Relaxed structures from a DFT study of the reaction O-H* + ZnEt2 → O-ZnEt* + C2H6 (first ligand exchange) on hydroxylated monoclinic ZrO2(-111), with 2.3 terminal OH, 2.3 bridging OH and 2.3 H2O per nm²

They can include metastable forms and reference structures, such as a clean host or a free molecule. Learned potentials proposed many of the starting structures, and made any amorphous part.

A slab (C4H34O84ZnZr36), relaxed in r2SCAN+rVV10 with the first 54 atoms held:
159
Lattice="11.9703 0 0 -4.9808 11.1149 0 0 0 27.5" pbc="T T F"
H 5.86 0.413 6.001
H 0.212 4.119 6
H 6.529 7.819 6
H 2.756 1.686 6.136
H 9.077 5.382 6.142
H 3.428 9.094 6.138
O 3.111 2.58 6.241
H 2.304 3.185 6.204
O -2.541 6.278 6.242
H 8.622 6.88 6.203
O 3.781 9.988 6.242
H 2.974 10.592 6.203
O 6.649 0.411 6.551
O 0.999 4.117 6.552
O 7.317 7.815 6.551
H 7.423 2.475 6.791
H 1.771 6.178 6.792
H -3.879 9.885 6.791
O 7.936 3.178 7.227
O 2.284 6.882 7.227
O -3.366 10.587 7.227
O 10.723 0.509 7.805
O 5.073 4.215 7.805
O -0.578 7.92 7.805
O 4.259 0.51 7.94
O -1.391 4.214 7.941
O 4.928 7.92 7.941
Zr 9.599 2.321 8.351
Zr 3.822 2.596 8.441
Zr 3.948 6.026 8.35
Zr -1.828 6.301 8.441
Zr -1.702 9.731 8.35
Zr 4.492 10.006 8.441
O 8.315 0.715 8.514
O 2.665 4.42 8.515
O -2.986 8.125 8.513
Zr 6.312 0.16 8.611
O 1.773 2 8.565
Zr 0.662 3.865 8.612
O 8.094 5.705 8.568
Zr 6.982 7.569 8.611
O 2.442 9.41 8.565
Zr 0.514 0.441 8.912
Zr 6.833 4.146 8.912
Zr 1.183 7.851 8.911
O 5.869 2.146 9.228
O 0.219 5.851 9.228
O 6.539 9.556 9.228
O -0.573 2.288 9.497
O 5.747 5.994 9.497
O 0.096 9.698 9.497
O 8.567 3.174 9.825
O 2.917 6.88 9.825
O -2.733 10.584 9.825
O 3.768 2.89 10.499
O -1.88 6.593 10.493
O 4.441 10.296 10.491
O 6.672 0.205 10.883
O 1.026 3.9 10.885
O 7.342 7.609 10.88
O 0.22 0.334 11.046
O 6.542 4.041 11.05
O 0.888 7.739 11.047
Zr 5.502 2.05 11.41
Zr -0.128 5.747 11.399
Zr 6.19 9.45 11.4
O 4.245 0.455 11.661
Zr -0.256 2.344 11.666
O -1.398 4.163 11.661
Zr 6.06 6.052 11.677
O 4.919 7.867 11.664
Zr 0.411 9.753 11.655
O 9.73 1.737 11.829
Zr 8.595 3.568 11.834
O 4.086 5.437 11.839
Zr 2.942 7.254 11.846
O -1.568 9.145 11.833
Zr -2.716 10.966 11.846
Zr 8.474 0.144 12.061
Zr 2.829 3.843 12.098
Zr -2.83 7.56 12.074
O 8.105 5.567 12.446
O 2.456 9.264 12.433
O 1.778 1.855 12.456
O 7.314 2.008 12.621
O 1.666 5.696 12.617
O -3.994 9.409 12.614
O 4.572 2.995 13
O -1.079 6.711 12.978
O 5.243 10.42 12.98
O -0.278 2.669 13.704
O 6.064 6.395 13.712
O 0.41 10.089 13.685
O 8.908 3.614 13.989
O 3.266 7.322 14.009
O -2.397 11.016 14.003
O 8.105 0.043 14.209
O -3.189 7.455 14.227
O 2.451 3.722 14.251
Zr 1.497 1.747 14.6
Zr 7.818 5.457 14.584
Zr 2.163 9.151 14.569
Zr 7.662 2.025 14.787
O 5.683 1.434 14.944
O 0.009 5.159 14.946
Zr 2.022 5.713 14.859
O 0.92 7.58 14.921
Zr -3.639 9.427 14.869
O 0.241 0.182 14.963
O 6.582 3.872 14.995
Zr -1.134 7.007 15.021
O 6.319 8.874 14.957
Zr 5.173 10.717 15.023
Zr 4.524 3.307 15.101
Zr -1.281 3.583 15.175
Zr 5.029 7.297 15.206
Zr -0.61 10.981 15.156
O 4.069 5.363 15.485
O -1.593 9.085 15.549
O 9.645 1.68 15.57
O 3.255 1.663 15.716
O -2.379 5.408 15.661
O 3.916 9.139 15.66
O 0.388 2.731 16.28
O 6.761 6.431 16.269
O 1.046 10.084 16.273
H 0.894 3.454 16.696
H 7.263 7.161 16.685
H 1.58 10.734 16.754
O 1.682 5.402 16.915
O -3.998 9.085 16.922
O 7.232 1.697 16.998
H 6.383 2.257 17.187
O 5.171 3.192 17.198
O -0.407 7.019 17.224
O 5.861 10.681 17.246
H 0.375 6.388 17.271
H 3.801 7.055 17.259
H -0.019 7.901 17.313
H 6.66 10.075 17.279
H 11.192 0.455 17.395
H 8.487 3.941 17.433
H 2.459 5.405 17.485
H -3.213 9.066 17.478
H 7.918 2.021 17.599
H 4.481 2.875 17.791
H 5.266 7.921 17.835
C 4.397 7.325 18.145
Zn 6.227 4.949 18.16
H 9.064 6.214 18.325
C 8.077 4.274 18.399
H 3.75 8.028 18.683
C 4.786 6.072 18.922
C 9.01 5.34 18.98
H 8.077 3.396 19.064
H -1.929 4.995 19.115
H 3.887 5.47 19.116
H 5.128 6.379 19.918
H 8.655 5.686 19.954

A slab (C4H34O84ZnZr36), relaxed in r2SCAN+rVV10 with the first 54 atoms held:
159
Lattice="11.9703 0 0 -4.9808 11.1149 0 0 0 27.5" pbc="T T F"
H 5.86 0.413 6.001
H 0.212 4.119 6
H 6.529 7.819 6
H 2.756 1.686 6.136
H 9.077 5.382 6.142
H 3.428 9.094 6.138
O 3.111 2.58 6.241
H 2.304 3.185 6.204
O -2.541 6.278 6.242
H 8.622 6.88 6.203
O 3.781 9.988 6.242
H 2.974 10.592 6.203
O 6.649 0.411 6.551
O 0.999 4.117 6.552
O 7.317 7.815 6.551
H 7.423 2.475 6.791
H 1.771 6.178 6.792
H -3.879 9.885 6.791
O 7.936 3.178 7.227
O 2.284 6.882 7.227
O -3.366 10.587 7.227
O 10.723 0.509 7.805
O 5.073 4.215 7.805
O -0.578 7.92 7.805
O 4.259 0.51 7.94
O -1.391 4.214 7.941
O 4.928 7.92 7.941
Zr 9.599 2.321 8.351
Zr 3.822 2.596 8.441
Zr 3.948 6.026 8.35
Zr -1.828 6.301 8.441
Zr -1.702 9.731 8.35
Zr 4.492 10.006 8.441
O 8.315 0.715 8.514
O 2.665 4.42 8.515
O -2.986 8.125 8.513
Zr 6.312 0.16 8.611
O 1.773 2 8.565
Zr 0.662 3.865 8.612
O 8.094 5.705 8.568
Zr 6.982 7.569 8.611
O 2.442 9.41 8.565
Zr 0.514 0.441 8.912
Zr 6.833 4.146 8.912
Zr 1.183 7.851 8.911
O 5.869 2.146 9.228
O 0.219 5.851 9.228
O 6.539 9.556 9.228
O -0.573 2.288 9.497
O 5.747 5.994 9.497
O 0.096 9.698 9.497
O 8.567 3.174 9.825
O 2.917 6.88 9.825
O -2.733 10.584 9.825
O 3.785 2.921 10.49
O -1.866 6.623 10.483
O 4.447 10.322 10.495
O 6.686 0.216 10.882
O 1.027 3.909 10.886
O 7.347 7.617 10.869
O 0.891 7.751 11.048
O 0.217 0.341 11.053
O 6.539 4.034 11.053
Zr 5.515 2.043 11.392
Zr -0.127 5.751 11.397
Zr 6.191 9.455 11.392
O 4.24 0.451 11.574
O -1.406 4.162 11.613
O 4.91 7.869 11.611
Zr -0.267 2.362 11.702
Zr 6.062 6.055 11.654
Zr 0.415 9.767 11.658
Zr 8.601 3.569 11.846
Zr 2.939 7.272 11.841
Zr -2.711 10.983 11.838
O 9.734 1.741 11.874
O 4.099 5.433 11.885
O -1.542 9.149 11.891
Zr 8.472 0.148 12.087
Zr 2.814 3.851 12.077
Zr -2.825 7.564 12.058
O 1.776 1.874 12.428
O 8.117 5.578 12.412
O 2.458 9.281 12.438
O 7.313 2.009 12.642
O 1.664 5.713 12.606
O -3.984 9.417 12.599
O 4.516 2.872 12.998
O -1.114 6.637 12.978
O 5.233 10.39 12.99
O -0.244 2.76 13.74
O 6.106 6.508 13.659
O 0.488 10.292 13.674
O 8.976 3.654 14.02
O 3.289 7.351 13.99
O -2.362 11.05 13.974
O 8.124 0.068 14.25
O 2.47 3.781 14.237
O -3.168 7.475 14.211
Zr 7.834 5.487 14.532
Zr 1.519 1.768 14.565
O 6.498 3.951 14.608
Zr 2.188 9.183 14.576
O 0.866 7.647 14.672
Zr 7.678 2.104 14.803
Zr 2.033 5.784 14.846
Zr -3.612 9.45 14.832
O 0.272 0.168 14.92
Zr 4.527 3.344 15.015
Zr -1.127 7.042 15.013
O 6.357 8.871 14.964
Zr 5.217 10.704 15.027
O 0.057 5.211 15.124
Zr 5.055 7.303 15.153
Zr -0.583 11.025 15.166
O 5.793 1.518 15.284
Zr -1.257 3.629 15.331
O 4.093 5.375 15.487
O -1.567 9.147 15.502
O 9.711 1.629 15.555
O 3.302 1.691 15.656
O -2.403 5.46 15.687
O 3.944 9.121 15.697
O 0.514 2.663 16.217
O 6.718 6.38 16.262
O 1.011 9.992 16.286
H 7.251 7.081 16.682
O 7.746 3.035 16.794
O 1.987 6.408 16.837
H 7.989 3.956 16.948
O -3.919 9.058 16.898
H 1.527 10.494 16.929
H 0.399 2.155 17.025
H 6.18 3.254 17.184
O 5.231 3.587 17.191
H 0.558 6.885 17.196
O -0.37 7.304 17.159
H -0.179 8.256 17.163
H 6.823 9.985 17.246
O 6.028 10.615 17.217
H 5.319 4.549 17.251
H -3.119 9.064 17.432
H -0.774 4.378 17.48
H 2.577 5.986 17.464
Zn 9.407 2.036 17.643
H 5.411 10.38 17.919
H 3.489 10.766 17.866
C -1.438 3.711 18.056
H 6.47 1.168 18.249
H 8.978 5.239 18.202
C 8.535 0.505 18.561
H -0.713 3.243 18.738
C 9.601 4.629 18.863
C 7.119 0.823 19.061
H 9.134 0.144 19.408
H 8.933 4.065 19.521
H -1.81 5.332 19.488
H 1.648 11.076 19.53
H 7.124 1.629 19.798

A slab (C4H34O84ZnZr36), relaxed in r2SCAN+rVV10 with the first 54 atoms held:
159
Lattice="11.9703 0 0 -4.9808 11.1149 0 0 0 27.5" pbc="T T F"
H 5.86 0.413 6.001
H 0.212 4.119 6
H 6.529 7.819 6
H 2.756 1.686 6.136
H 9.077 5.382 6.142
H 3.428 9.094 6.138
O 3.111 2.58 6.241
H 2.304 3.185 6.204
O -2.541 6.278 6.242
H 8.622 6.88 6.203
O 3.781 9.988 6.242
H 2.974 10.592 6.203
O 6.649 0.411 6.551
O 0.999 4.117 6.552
O 7.317 7.815 6.551
H 7.423 2.475 6.791
H 1.771 6.178 6.792
H -3.879 9.885 6.791
O 7.936 3.178 7.227
O 2.284 6.882 7.227
O -3.366 10.587 7.227
O 10.723 0.509 7.805
O 5.073 4.215 7.805
O -0.578 7.92 7.805
O 4.259 0.51 7.94
O -1.391 4.214 7.941
O 4.928 7.92 7.941
Zr 9.599 2.321 8.351
Zr 3.822 2.596 8.441
Zr 3.948 6.026 8.35
Zr -1.828 6.301 8.441
Zr -1.702 9.731 8.35
Zr 4.492 10.006 8.441
O 8.315 0.715 8.514
O 2.665 4.42 8.515
O -2.986 8.125 8.513
Zr 6.312 0.16 8.611
O 1.773 2 8.565
Zr 0.662 3.865 8.612
O 8.094 5.705 8.568
Zr 6.982 7.569 8.611
O 2.442 9.41 8.565
Zr 0.514 0.441 8.912
Zr 6.833 4.146 8.912
Zr 1.183 7.851 8.911
O 5.869 2.146 9.228
O 0.219 5.851 9.228
O 6.539 9.556 9.228
O -0.573 2.288 9.497
O 5.747 5.994 9.497
O 0.096 9.698 9.497
O 8.567 3.174 9.825
O 2.917 6.88 9.825
O -2.733 10.584 9.825
O 3.784 2.913 10.491
O -1.873 6.608 10.482
O 4.443 10.318 10.497
O 6.686 0.215 10.884
O 1.022 3.901 10.885
O 7.345 7.614 10.869
O 0.891 7.751 11.045
O 0.217 0.342 11.053
O 6.54 4.031 11.053
Zr 5.519 2.042 11.395
Zr -0.129 5.749 11.395
Zr 6.185 9.456 11.397
O 4.242 0.455 11.588
Zr 6.063 6.051 11.65
O 4.911 7.866 11.622
Zr -0.266 2.355 11.71
O -1.402 4.161 11.651
Zr 0.412 9.767 11.652
Zr 2.939 7.261 11.84
Zr -2.713 10.982 11.837
O 9.729 1.736 11.856
Zr 8.6 3.558 11.851
O 4.098 5.427 11.87
O -1.549 9.154 11.868
Zr 8.474 0.148 12.093
Zr 2.815 3.848 12.072
Zr -2.827 7.571 12.053
O 1.782 1.873 12.435
O 8.12 5.569 12.418
O 2.456 9.274 12.437
O 1.66 5.704 12.596
O -3.987 9.419 12.596
O 7.311 2.008 12.652
O 4.533 2.892 13.002
O -1.095 6.686 12.964
O 5.229 10.391 12.996
O 6.097 6.477 13.657
O 0.473 10.262 13.674
O -0.271 2.683 13.754
O 8.964 3.63 14.04
O 3.277 7.316 13.983
O -2.367 11.039 13.98
O 2.476 3.776 14.229
O -3.175 7.477 14.197
O 8.125 0.067 14.26
Zr 7.831 5.484 14.535
Zr 1.501 1.755 14.571
Zr 2.183 9.17 14.56
O 6.508 3.941 14.688
Zr 7.68 2.089 14.836
O 0.894 7.626 14.77
Zr -3.618 9.446 14.842
O 0.264 0.159 14.94
Zr 2.025 5.752 14.851
Zr 4.521 3.336 15.02
O 0.023 5.203 15.014
Zr -1.136 7.044 14.997
O 6.352 8.863 14.958
Zr 5.21 10.685 15.047
Zr 5.055 7.291 15.147
Zr -0.592 11.016 15.165
O 5.776 1.505 15.264
Zr -1.254 3.645 15.338
O 4.081 5.391 15.527
O -1.56 9.135 15.501
O 9.712 1.599 15.617
O 3.293 1.696 15.659
O -2.403 5.476 15.663
O 3.915 9.08 15.669
O 0.524 2.685 16.22
O 6.726 6.388 16.256
O 1.016 9.995 16.29
H 7.251 7.1 16.673
O 7.731 2.914 16.876
H 0.995 3.176 16.901
O 1.759 5.813 16.922
O -3.9 9.019 16.892
H 1.549 10.53 16.889
H 7.873 3.858 17.018
H 6.109 3.143 17.241
O 5.186 3.527 17.222
H 0.452 6.667 17.242
O -0.389 7.226 17.174
H -0.07 8.143 17.172
O 5.871 10.341 17.214
H 5.317 4.483 17.301
H 6.767 9.891 17.282
H -0.728 4.573 17.381
H -3.095 9.002 17.417
H 2.539 5.811 17.481
Zn 9.539 2.128 17.648
C -1.395 3.898 17.946
H 5.737 10.981 17.925
H 8.974 5.375 18.056
H 3.557 11.019 18.476
H -0.683 3.427 18.639
C 9.612 4.798 18.731
C 8.996 0.766 18.982
H -1.826 5.528 19.349
H 7.139 1.837 19.426
H 8.963 4.221 19.394
H 9.817 0.339 19.575
C 7.982 1.383 19.955
H 8.437 2.172 20.56
H 7.569 0.646 20.653

A slab (C4H34O84ZnZr36), relaxed in r2SCAN+rVV10 with the first 54 atoms held:
159
Lattice="11.9703 0 0 -4.9808 11.1149 0 0 0 27.5" pbc="T T F"
H 5.86 0.413 6.001
H 0.212 4.119 6
H 6.529 7.819 6
H 2.756 1.686 6.136
H 9.077 5.382 6.142
H 3.428 9.094 6.138
O 3.111 2.58 6.241
H 2.304 3.185 6.204
O -2.541 6.278 6.242
H 8.622 6.88 6.203
O 3.781 9.988 6.242
H 2.974 10.592 6.203
O 6.649 0.411 6.551
O 0.999 4.117 6.552
O 7.317 7.815 6.551
H 7.423 2.475 6.791
H 1.771 6.178 6.792
H -3.879 9.885 6.791
O 7.936 3.178 7.227
O 2.284 6.882 7.227
O -3.366 10.587 7.227
O 10.723 0.509 7.805
O 5.073 4.215 7.805
O -0.578 7.92 7.805
O 4.259 0.51 7.94
O -1.391 4.214 7.941
O 4.928 7.92 7.941
Zr 9.599 2.321 8.351
Zr 3.822 2.596 8.441
Zr 3.948 6.026 8.35
Zr -1.828 6.301 8.441
Zr -1.702 9.731 8.35
Zr 4.492 10.006 8.441
O 8.315 0.715 8.514
O 2.665 4.42 8.515
O -2.986 8.125 8.513
Zr 6.312 0.16 8.612
O 1.773 2 8.566
Zr 0.662 3.864 8.612
O 8.094 5.704 8.568
Zr 6.982 7.569 8.612
O 2.442 9.41 8.565
Zr 0.514 0.441 8.912
Zr 6.834 4.146 8.912
Zr 1.183 7.85 8.912
O 5.869 2.146 9.228
O 0.219 5.851 9.228
O 6.539 9.556 9.228
O -0.573 2.288 9.497
O 5.747 5.994 9.497
O 0.096 9.698 9.497
O 8.567 3.174 9.825
O 2.917 6.88 9.825
O -2.733 10.584 9.825
O 3.772 2.903 10.495
O -1.87 6.609 10.493
O 4.441 10.301 10.484
O 6.675 0.198 10.874
O 1.03 3.915 10.881
O 7.34 7.604 10.885
O 0.22 0.338 11.045
O 6.538 4.046 11.053
O 0.892 7.737 11.052
Zr 5.516 2.044 11.397
Zr -0.132 5.749 11.397
Zr 6.19 9.45 11.394
O 4.247 0.455 11.638
O -1.406 4.163 11.617
Zr -0.259 2.353 11.652
Zr 6.057 6.058 11.709
O 4.918 7.864 11.668
Zr 0.415 9.751 11.653
Zr 8.585 3.57 11.837
Zr -2.711 10.962 11.837
O 9.744 1.743 11.854
O 4.079 5.439 11.85
Zr 2.948 7.257 11.856
O -1.557 9.135 11.85
Zr 8.472 0.156 12.056
Zr 2.822 3.853 12.084
Zr -2.834 7.554 12.075
O 1.787 1.863 12.432
O 8.105 5.575 12.441
O 2.467 9.26 12.438
O 7.311 2.011 12.595
O 1.658 5.706 12.642
O -3.989 9.405 12.595
O 4.56 2.989 12.99
O -1.092 6.647 13.002
O 5.231 10.403 12.96
O -0.216 2.796 13.679
O 0.43 10.132 13.669
O 6.048 6.374 13.752
O 8.925 3.626 13.987
O -2.38 11.017 13.977
O 3.298 7.306 14.06
O 8.117 0.066 14.192
O -3.176 7.469 14.231
O 2.469 3.762 14.255
Zr 1.508 1.745 14.551
Zr 7.811 5.459 14.581
Zr 2.172 9.175 14.565
O 0.231 0.201 14.788
Zr 7.675 2.027 14.843
O 0.901 7.605 14.824
O 5.672 1.448 14.932
Zr 2.026 5.752 14.852
Zr -3.627 9.448 14.851
Zr 4.539 3.268 15.041
O 6.579 3.86 14.954
Zr -1.133 7.023 15.032
O 6.342 8.903 14.994
Zr 5.182 10.75 14.99
O 0.074 5.179 15.147
Zr -0.603 10.99 15.146
Zr -1.277 3.594 15.157
Zr 5.065 7.356 15.325
O 9.727 1.71 15.51
O -1.576 9.094 15.522
O 4.073 5.303 15.618
O 3.923 9.189 15.639
O 3.238 1.666 15.668
O -2.369 5.402 15.68
O 6.832 6.402 16.232
O 0.343 2.577 16.287
O 1.06 10.12 16.259
H 1.583 10.831 16.68
O 7.376 1.6 16.891
H 0.907 3.045 16.91
H 7.309 6.939 16.874
O -3.907 9.458 16.923
O 1.889 6.051 17.018
H 11.239 0.708 17.172
O 5.174 2.917 17.211
H 0.509 6.912 17.231
O -0.411 7.307 17.217
H -0.262 8.265 17.224
H 6.763 10.34 17.242
O 5.929 10.909 17.174
H 6.074 2.474 17.281
H 5.47 8.359 17.34
H 8.178 1.572 17.421
H -3.126 9.452 17.481
H 1.541 5.329 17.552
Zn 3.936 5.836 17.634
H 5.055 3.594 17.892
C 4.845 7.653 17.91
H 3.054 8.894 18.006
H 5.58 7.232 18.612
C 3.812 8.486 18.677
H 3.318 3.624 18.957
C 3.684 4.629 19.2
H 4.275 9.329 19.2
H 3.294 7.88 19.426
H 2.837 5.118 19.703
H 5.721 4.032 19.798
C 4.839 4.539 20.206
H 5.175 5.534 20.508
H 4.566 3.999 21.118

A slab (H24O84Zr36), relaxed in r2SCAN+rVV10 with the first 54 atoms held:
144
Lattice="11.9703 0 0 -4.9808 11.1149 0 0 0 27.5" pbc="T T F"
H 5.86 0.413 6.001
H 0.212 4.119 6
H 6.529 7.819 6
H 2.756 1.686 6.136
H 9.077 5.382 6.142
H 3.428 9.094 6.138
O 3.111 2.58 6.241
H 2.304 3.185 6.204
O -2.541 6.278 6.242
H 8.622 6.88 6.203
O 3.781 9.988 6.242
H 2.974 10.592 6.203
O 6.649 0.411 6.551
O 0.999 4.117 6.552
O 7.317 7.815 6.551
H 7.423 2.475 6.791
H 1.771 6.178 6.792
H -3.879 9.885 6.791
O 7.936 3.178 7.227
O 2.284 6.882 7.227
O -3.366 10.587 7.227
O 10.723 0.509 7.805
O 5.073 4.215 7.805
O -0.578 7.92 7.805
O 4.259 0.51 7.94
O -1.391 4.214 7.941
O 4.928 7.92 7.941
Zr 9.599 2.321 8.351
Zr 3.822 2.596 8.441
Zr 3.948 6.026 8.35
Zr -1.828 6.301 8.441
Zr -1.702 9.731 8.35
Zr 4.492 10.006 8.441
O 8.315 0.715 8.514
O 2.665 4.42 8.515
O -2.986 8.125 8.513
Zr 6.312 0.16 8.612
O 1.773 2 8.566
Zr 0.662 3.864 8.612
O 8.094 5.704 8.568
Zr 6.982 7.569 8.612
O 2.442 9.41 8.565
Zr 0.514 0.441 8.912
Zr 6.834 4.146 8.912
Zr 1.183 7.85 8.912
O 5.869 2.146 9.228
O 0.219 5.851 9.228
O 6.539 9.556 9.228
O -0.573 2.288 9.497
O 5.747 5.994 9.497
O 0.096 9.698 9.497
O 8.567 3.174 9.825
O 2.917 6.88 9.825
O -2.733 10.584 9.825
O 3.772 2.904 10.496
O -1.871 6.613 10.492
O 4.444 10.31 10.494
O 6.676 0.203 10.876
O 1.029 3.906 10.878
O 7.347 7.609 10.881
O 0.223 0.337 11.047
O 6.54 4.04 11.048
O 0.89 7.744 11.051
Zr 5.515 2.045 11.399
Zr -0.131 5.745 11.401
Zr 6.187 9.453 11.4
O 4.244 0.458 11.638
O -1.406 4.159 11.62
Zr -0.256 2.351 11.655
Zr 6.063 6.051 11.663
O 4.918 7.87 11.654
Zr 0.417 9.756 11.66
Zr 8.59 3.56 11.845
O 4.086 5.443 11.848
Zr 2.936 7.264 11.846
Zr -2.71 10.97 11.842
O 9.742 1.739 11.855
O -1.556 9.14 11.87
Zr 8.469 0.154 12.077
Zr 2.818 3.859 12.087
Zr -2.827 7.55 12.078
O 1.784 1.863 12.447
O 8.106 5.564 12.446
O 2.464 9.275 12.443
O 7.311 2.001 12.612
O 1.663 5.704 12.616
O -3.99 9.411 12.612
O 4.56 2.993 12.99
O -1.109 6.636 12.996
O 5.245 10.42 12.986
O -0.218 2.773 13.68
O 6.075 6.407 13.692
O 0.442 10.169 13.675
O 8.931 3.62 14.001
O 3.28 7.333 14.004
O -2.403 11.038 13.994
O 8.123 0.048 14.235
O -3.178 7.459 14.238
O 2.455 3.757 14.26
Zr 1.511 1.768 14.589
Zr 7.83 5.462 14.589
Zr 2.171 9.171 14.587
O 0.869 7.63 14.742
Zr -3.632 9.438 14.849
Zr 7.682 2.031 14.866
O 6.583 3.895 14.933
Zr 2.042 5.77 14.876
O 6.334 8.87 14.926
O 0.25 0.185 14.99
O 5.68 1.473 14.981
Zr 4.523 3.304 15.035
Zr -1.125 7.023 15.039
Zr 5.196 10.721 15.024
O 0.073 5.186 15.124
Zr -0.603 11.007 15.147
Zr -1.26 3.596 15.17
Zr 5.05 7.286 15.166
O 9.724 1.688 15.542
O 4.103 5.343 15.511
O -1.593 9.114 15.536
O 3.265 1.685 15.689
O -2.381 5.404 15.692
O 3.938 9.122 15.707
O 0.341 2.639 16.276
O 6.726 6.44 16.278
O 1.049 10.119 16.272
H 7.249 7.154 16.689
H 1.565 10.822 16.706
H 0.034 1.885 16.794
O 7.351 1.745 16.932
O 2.001 6.389 16.866
O -3.991 9.113 16.919
O 5.238 3.301 17.245
H 0.56 6.852 17.223
O -0.379 7.247 17.195
H -0.227 8.202 17.249
H 6.041 2.694 17.277
H 5.599 4.193 17.348
H 6.719 9.985 17.254
O 5.863 10.542 17.261
H 8.152 1.773 17.465
H 2.589 5.944 17.481
H -3.208 9.136 17.477
H 5.213 10.024 17.748

A slab (C2H28O84ZnZr36), relaxed in r2SCAN+rVV10 with the first 54 atoms held:
151
Lattice="11.9703 0 0 -4.9808 11.1149 0 0 0 27.5" pbc="T T F"
H 5.86 0.413 6.001
H 0.212 4.119 6
H 6.529 7.819 6
H 2.756 1.686 6.136
H 9.077 5.382 6.142
H 3.428 9.094 6.138
O 3.111 2.58 6.241
H 2.304 3.185 6.204
O -2.541 6.278 6.242
H 8.622 6.88 6.203
O 3.781 9.988 6.242
H 2.974 10.592 6.203
O 6.649 0.411 6.551
O 0.999 4.117 6.552
O 7.317 7.815 6.551
H 7.423 2.475 6.791
H 1.771 6.178 6.792
H -3.879 9.885 6.791
O 7.936 3.178 7.227
O 2.284 6.882 7.227
O -3.366 10.587 7.227
O 10.723 0.509 7.805
O 5.073 4.215 7.805
O -0.578 7.92 7.805
O 4.259 0.51 7.94
O -1.391 4.214 7.941
O 4.928 7.92 7.941
Zr 9.599 2.321 8.351
Zr 3.822 2.596 8.441
Zr 3.948 6.026 8.35
Zr -1.828 6.301 8.441
Zr -1.702 9.731 8.35
Zr 4.492 10.006 8.441
O 8.315 0.715 8.514
O 2.665 4.42 8.515
O -2.986 8.125 8.513
Zr 6.312 0.16 8.611
O 1.773 2 8.565
Zr 0.662 3.865 8.612
O 8.094 5.705 8.568
Zr 6.982 7.569 8.611
O 2.442 9.41 8.565
Zr 0.514 0.441 8.912
Zr 6.833 4.146 8.912
Zr 1.183 7.851 8.911
O 5.869 2.146 9.228
O 0.219 5.851 9.228
O 6.539 9.556 9.228
O -0.573 2.288 9.497
O 5.747 5.994 9.497
O 0.096 9.698 9.497
O 8.567 3.174 9.825
O 2.917 6.88 9.825
O -2.733 10.584 9.825
O 3.775 2.911 10.491
O -1.868 6.621 10.498
O 4.446 10.318 10.488
O 6.677 0.201 10.873
O 1.029 3.918 10.88
O 7.353 7.607 10.882
O 0.22 0.34 11.049
O 6.54 4.044 11.048
O 0.892 7.743 11.053
Zr 5.517 2.045 11.395
Zr -0.138 5.753 11.414
Zr 6.191 9.453 11.396
O 4.245 0.46 11.627
O -1.411 4.157 11.601
O 4.914 7.869 11.629
Zr -0.259 2.358 11.66
Zr 6.066 6.057 11.659
Zr 0.417 9.758 11.66
Zr 8.591 3.561 11.844
Zr 2.939 7.269 11.844
Zr -2.712 10.974 11.84
O 9.75 1.737 11.879
O 4.086 5.447 11.858
O -1.551 9.141 11.875
Zr 8.469 0.148 12.072
Zr 2.818 3.861 12.077
Zr -2.815 7.549 12.092
O 1.779 1.876 12.431
O 8.11 5.567 12.444
O 2.46 9.273 12.442
O 7.31 2.002 12.604
O 1.657 5.708 12.643
O -3.982 9.409 12.599
O 4.553 2.987 12.982
O -1.097 6.615 13.025
O 5.218 10.378 12.976
O -0.204 2.847 13.694
O 6.09 6.455 13.682
O 0.45 10.17 13.675
O 8.934 3.622 13.996
O 3.28 7.341 14.004
O -2.372 11.066 13.979
O 8.118 0.054 14.233
O 2.469 3.771 14.257
O -3.185 7.475 14.254
Zr 1.521 1.767 14.569
Zr 7.841 5.473 14.577
Zr 2.17 9.178 14.59
O 0.231 0.203 14.784
O 0.892 7.612 14.843
Zr -3.624 9.47 14.837
Zr 7.681 2.042 14.852
O 6.575 3.914 14.888
Zr 2.067 5.767 14.863
O 5.68 1.496 14.973
Zr 4.531 3.315 15.022
O 6.348 8.898 14.99
Zr 5.186 10.724 15.014
Zr -1.142 7.081 15.11
Zr -0.592 11.022 15.15
Zr -1.275 3.571 15.199
Zr 5.067 7.315 15.165
O 0.114 5.17 15.354
O 9.728 1.688 15.501
O 4.103 5.379 15.506
O -1.572 9.146 15.474
O 3.265 1.706 15.697
O -2.374 5.395 15.663
O 3.939 9.121 15.69
O 0.355 2.509 16.272
O 6.724 6.425 16.279
O 1.068 10.145 16.262
H 7.247 7.11 16.727
H 1.59 10.827 16.718
O 7.361 1.832 16.919
O -3.909 9.307 16.906
H 0.785 3.001 16.981
O 2.035 6.072 16.991
H 11.319 0.65 17.185
O 5.256 3.363 17.225
O -0.734 7.167 17.209
O 5.965 10.868 17.182
H 6.06 2.752 17.263
H 5.626 4.254 17.303
H 6.762 10.257 17.252
H 2.825 5.743 17.427
H -0.226 7.967 17.393
H -3.111 9.251 17.44
H 8.14 1.849 17.483
Zn 0.242 5.503 17.585
H 10.125 2.951 17.671
H 9.427 4.459 18.278
C 10.119 3.65 18.521
C -0.444 4.164 18.842
H 0.229 3.318 19.02
H 9.683 3.076 19.348
H -0.476 4.7 19.798
